## K₃ScNb₂O₈ [P3̄m1, #164]
HSE06 results
calculated band gap: 5.58 eV